Calculated properties

At the HSE06 hybrid DFT level, Sr2CaTe3 in P-3m1, trigonal shows a calculated band gap of 2.42 eV.

At the HSE06 hybrid DFT level, TaNiCu4 in F-43m, cubic shows an energy of formation of 0.12 eV/atom.